NbRuSe₄ (C2/m, No. 12) by r²SCAN+rVV10 -> density 6.53 g/cm³, cohesive energy 4.80 eV/atom
AuPd₄V₂ (C2/m, No. 12) by r²SCAN -> density 11.52 g/cm³, energy above competing phases 28 meV/atom, cohesive energy 4.43 eV/atom, states at Fermi level 0.71 per eV per atom
ordered Mg₀.₅Zn₀.₅S (P2₁/c, No. 14) by r²SCAN+rVV10 -> density 3.00 g/cm³, cohesive energy 3.64 eV/atom
AlMnO₅Zr (P2₁/c, No. 14) by r²SCAN+U -> density 5.14 g/cm³, energy above competing phases 106 meV/atom
AlCaO₂ (P1, No. 1) by r²SCAN -> density 3.24 g/cm³, energy above competing phases 61 meV/atom, cohesive energy 5.80 eV/atom, states at Fermi level 0.04 per eV per atom
CrIr₂Ti (I4/mmm, No. 139) by r²SCAN -> density 14.05 g/cm³, energy above competing phases 34 meV/atom, cohesive energy 6.21 eV/atom, states at Fermi level 0.61 per eV per atom
BC₂Ta₃ (Pmmm, No. 47) by r²SCAN -> density 14.25 g/cm³, energy above competing phases 17 meV/atom, cohesive energy 8.28 eV/atom, states at Fermi level 0.27 per eV per atom
La2RhSe (R-3m) by r²SCAN -> density 6.85 g/cm³, states at Fermi level 0.63 per eV per atom